r²SCAN run on Cr₃Pd₁₂Cu (P4/mmm, No. 123) finished: bulk modulus = 170 GPa